Calculated properties

At the rVV10 level, a sheet of HfZrBi2Br2 shows a work function Φ of 4.4 eV.
At the WC level, cubic CsSnBr3 (Pm-3m) (+1% uniaxial strain along [110]) shows a harmonic mean of the directional hole effective masses of 0.062 m0.
According to optB86b-vdW, MgTaNbO6 (P-421m) (-0.8% uniaxial strain along [001]) has a computed electronic band gap of 2.4 eV.
At the PET-OMat-S (machine-learned potential) level, BaAlSiH (No. 156) shows a min. optical phonon freq. at Γ (imag. as negative) of 141.4 cm-1.